Computed values

crystal & system & method & valence band maximum below the vacuum level [eV] \\
\hline
MgO & (110) film, about 10 Å thick & GGA-PBEsol & 4.67 \\